DFT results

compound & symmetry & case & functional & remark & result & expt. \\
\hline
PbSe & P21/m & at 1.5 GPa & HISS+SOC & - & theoretical electronic band gap 0.7 eV & PbSe (phase not stated) at ambient pressure: band gap = 0.27 eV (300 K, at L point) \\
Hf$_6$Sc$_2$In & Immm & - & MACE-MPA-0 (machine-learned potential) & - & bulk elastic modulus 92 GPa & - \\
CoPt$_3$ & I4/mmm & - & EAM (force field) & - & lowest zone-center optical phonon frequency (negative if imaginary) 105.1 cm-1 & - \\
Ga3BAsSb2P & Pm & - & r²SCAN & without LO-TO splitting & ω$_{max}$(Γ) 635 cm-1 & - \\